PBE0-D3(BJ)//ωB97X-D3(BJ) run on the gas-phase dissociative electron attachment e⁻ + SiCl2(SH) → SiCl(SH) + Cl⁻ (remark: not checked against measurements) finished: thermochemical threshold energy at 0 K = -0.55 eV
LAK + defect scattering theory run on RuAl (Pm-3m), Nb on Ru's site (remark: not checked against measurements; may not be converged with the cell's size) finished: residual resistivity in the dilute limit = 6.54 μΩ cm per at.%
RPBE//rev-vdW-DF2 run on H*-assisted removal of one ligand from Ru(acac)2* as Hacac* to leave Ru(acac)* on Ru(10-11), Hacac: acetylacetone (enol), acac: acetylacetonate (remark: only an estimate, as no saddle converged) finished: activation barrier from the separately adsorbed reactants = 1.65 eV
DD-r²SCAN run on alpha-quartz silicon dioxide (P3_221), Mg-for-Si substitution, net spin 1 μB at charge +1 and 0 μB at charge 0 (remark: it has rearranged away from the named sites; the same atoms are lower as another defect) finished: transition level above valence band (+1/0) = 2.99 eV, transition level below conduction band (+1/0) = 7.59 eV
r2SCAN run on iridium (Fm-3m), in compression along [100], other stresses relaxed (remark: past the first instability in r2SCAN) finished: lowest phonon frequency (over a small supercell's wavevectors without the translations, negative if imaginary, at 10% compressive strain) = -1.35 THz, lowest phonon frequency (over a small supercell's wavevectors without the translations, negative if imaginary, at 12% compressive strain) = -2.73 THz
r²SCAN+rVV10 run on polar orthorhombic HfO2 whose cation sites are 6.25% Gd and 3.12% Ce, with 1.56% of the O sites vacant to compensate, stress-free, one quasi-random Hf29Gd2CeO63 cell, uniform polarization reversal with oxygen crossing the cation planes, through Pbcm (remark: not checked against measurements) finished: switching barrier = 156.8 meV per formula unit, energy of the reversed state relative to the start, with the dopants left in place = 18.6 meV per formula unit, spontaneous polarization (half the charge switched along c) = 68.4 μC/cm²
harmonic transition-state theory on r²SCAN+rVV10//rev-vdW-DF2 run on reaction Ir(EtCp)* + H* → Ir* + EtCpH* on Si-terminated IrSi(011) (axes b < a < c), EtCpH: 1-ethylcyclopentadiene (remark: the same calculation in rev-vdW-DF2 missed its lab check on barriers; the saddle is only one stage's, and another may be higher; a much lower path may exist; DFT didn't follow the whole path) finished: log10 of the forward rate constant in s⁻¹ (200 °C, per site at unit coverages) = -16.9, log10 of the forward rate constant in s⁻¹ (300 °C, per site at unit coverages) = -11.8, log10 of the forward rate constant in s⁻¹ (400 °C, per site at unit coverages) = -8.2, log10 of the backward rate constant in s⁻¹ (300 °C, per site at unit coverages) = 2.6
r²SCAN-D4//ωB97X-D3(BJ) run on the gas-phase dissociative ionization e⁻ + SnBrI3 → SnI3 + Br⁺ + 2 e⁻ (remark: not checked against measurements) finished: thermochemical threshold energy at 0 K = 14.61 eV